First-principles data

Task: estimate the r2SCAN result for a Zn atom (bonded to 4 O at 1.87 to 2.12 Å) in non-crystalline InGaZnO$_4$ formed by cooling at 3 kelvin per picosecond (defect-free quenched configuration #5) (remark: such values missed their lab check; a learned potential made the glass).
Answer: quadrupole coupling C_Q of ⁶⁷Zn 28.8 MHz and field-gradient asymmetry η 0.75